formula	space group	functional	result
Mn₃FeTe₆	R3, rhombohedral	DFT (r2SCAN)	volume 26.0 A^3/atom
Sc₃TiCo₄	P4/mmm, tetragonal	DFT (r2SCAN)	d ln M/d ln V 1.97; bulk modulus under hydrostatic loading 114 GPa